Simulation summary

SnCl3 (space group R-3) by r2SCAN+rVV10 (remark: doubtful: it includes the strain energy of another functional's geometry) => formation energy -1.07 eV per atom
SrRh2As2 (space group I4/mmm) by DFT-PBEsol => formation energy -0.81 eV per atom
tetragonal BSi$_{2}$Sb (space group I$\bar{4}$2d) by DFT (LDA) (remark: doubtful: it includes the strain energy of another functional's geometry) => formation energy 0.13 eV per atom
Sn2Ge2STe3 (space group Pm) by rVV10 => formation energy -0.24 eV per atom